DFT results

TiBr2* + H* -> TiBr* + HBr* step on the Si-terminated C54-TiSi2(111) slab
functional: rev-vdW-DF2
titanium-bromine distance in the activated complex (bond being broken): 3.97 Å
length of the forming Br-H bond in the transition state: 1.47 Å
ν‡ (magnitude of the imaginary frequency, fixed slab): 17 cm-1
q_Bader(ads) at the TS: 0.62 e
ZPE correction to the forward barrier: -0.02 eV